Computed values

Q: What does DFT (LDA) give for As2Se2TiZr (Imm2, #44)?
A: The calculated band gap E_g is 0.0 eV.